| Crystal | Case | Theory | Mean length of its F-W bonds to the surface (before the kick) [Å] | Bader charge on the kicked F atom before the kick [e] | Mean Bader charge on the bonded W neighbors before the kick [e] |
|---|---|---|---|---|---|
| pristine W(110) after an uptake of 7.1 F atoms nm⁻² | recoil ejection of F from the surface, topmost F, bonded to 2 W atoms of the slab, initial velocity along the outward normal, 0.85 nm² supercell, T = 0 K | DFT-r2SCAN | 2.12 | -0.69 | 0.26 |